Crystal	Space group	System	Method	Remark	Result
GeSi₈C₃	P3m1, #156	substitutional S impurity at the C site (S(C)) (site 3 of 3), 1 in 9	revPBE+D3(BJ)	-	DOS near EF (about ±0.4 eV) 0.172 states/eV per atom
LaAuGe	P6₃mc, #186	-	GGA-PBE	-	DOS near EF (about ±0.4 eV) 0.283 states/eV per atom
B20 nickel monosilicide	-	neutral Ni vacancy (V(Ni)), 32-atom cell	RPBE	-	DOS near EF (about ±0.4 eV) 0.398 states/eV per atom
D023 HfAl3	I4/mmm	-	rSCAN	-	DOS near EF (about ±0.4 eV) 0.258 states/eV per atom
ReRuB₄	P6̄m2, #187	neutral B vacancy (V(B)) (site 2 of 2), 24-atom cell	revTPSS	-	DOS near EF (about ±0.4 eV) 0.277 states/eV per atom
CaF2-type cobalt disilicide	-	-	r²SCAN	-	DOS near EF (about ±0.4 eV) 0.339 states/eV per atom
RuPt	R3̄m, #166	substitutional Ag impurity at the Ru site (Ag(Ru)), under +1% of biaxial strain in the (0001) plane ({111} on the underlying cubic axes), 1 in 16	r²SCAN	-	DOS near EF (about ±0.4 eV) 1.195 states/eV per atom
SnSi₄Ge₅	R3m, #160	neutral Si vacancy (V(Si)) (site 1 of 4), 30-atom cell	GFN1-xTB (tight binding)	-	DOS near EF (about ±0.4 eV) 0.349 states/eV per atom
GeSi₉C₂	Cm, #8	-	optB88-vdW	-	DOS near EF (about ±0.4 eV) 0.104 states/eV per atom
WTaTe₄	P6̄m2, #187	-	rev-vdW-DF2	-	DOS near EF (about ±0.4 eV) 0.451 states/eV per atom
YIr2Si2	I4/mmm	Sn substituting for Si, 1 in 10	GGA-PBE	-	DOS near EF (about ±0.4 eV) 0.325 states/eV per atom
FeCo₃Ni₃Ge	P4mm, #99	substitutional Cr impurity at the Fe site (Cr(Fe)), 1 in 4	GGA-PBEsol	doubtful	DOS near EF (about ±0.4 eV) 1.013 states/eV per atom; spin polarization around the Fermi energy -27.42 %; total magnetization of the cell 24.17 μ_B; maximum local spin moment 2.618 μ_B
Pt₃In₅Al	P3m1, #156	-	GGA-PBEsol	-	DOS near EF (about ±0.4 eV) 0.393 states/eV per atom
SiAl₂	I4/mmm, #139	substitutional Ni impurity at the Al site (Ni(Al)), 1 in 18	GGA-PBEsol	-	DOS near EF (about ±0.4 eV) 0.398 states/eV per atom
Re2C	P63/mmc	-	GGA-PBE	-	DOS near EF (about ±0.4 eV) 0.271 states/eV per atom
Ta₂NbP₃	C2, #5	-	r²SCAN	-	DOS near EF (about ±0.4 eV) 0.192 states/eV per atom
Mo₃ReS₅Se₃	Pm, #6	-	LDA	-	DOS near EF (about ±0.4 eV) 0.265 states/eV per atom
Ge₃Si₂C	P3m1, #156	substitutional Al impurity at the Si site (Al(Si)) (next to 4 Ge), 1 in 8	r²SCAN	-	DOS near EF (about ±0.4 eV) 0.128 states/eV per atom
TiReFeCo	P4mm, #99	substitutional Hf impurity at the Ti site (Hf(Ti)), 12.5% Hf	LDA	-	DOS near EF (about ±0.4 eV) 1.349 states/eV per atom; spin polarization around the Fermi energy -22.02 %; total magnetization of the cell 13.89 μ_B; maximum local spin moment 1.164 μ_B
Sr₃Nb₂TiO₉	P3̄m1, #164	neutral Sr vacancy (V(Sr)) (site 1 of 2), 30-atom cell	GGA-PBEsol	-	DOS near EF (about ±0.4 eV) 0.181 states/eV per atom
MoReS₂Se₂	P1, #1	substitutional As impurity at the S site (As(S)) (site 4 of 4), 1 in 8	r2SCAN+rVV10	-	DOS near EF (about ±0.4 eV) 0.316 states/eV per atom
titanium monosilicide	Cmmm, #65	-	r²SCAN	-	DOS near EF (about ±0.4 eV) 0.549 states/eV per atom
L12 zirconium trialuminide	-	-	GGA-PBEsol	-	DOS near EF (about ±0.4 eV) 0.437 states/eV per atom; orientationally averaged unscreened plasma frequency 6.704 eV; orientation-averaged ρλ product 9.523 10⁻¹⁶ Ω m²; ΔH_mix from the Fm3̄m end members Zr and Al -482.7 meV atom⁻¹
TaNbMoWSe₈	Pmm2, #25	-	GFN1-xTB (tight binding)	-	DOS near EF (about ±0.4 eV) 0.471 states/eV per atom; highest zone-center phonon frequency of the computed cell 292.5 cm-1; formation energy referenced to the Pmm2 phases of TaNbW₂Se₈ and TaNbMo₂Se₈ -0.802 meV atom⁻¹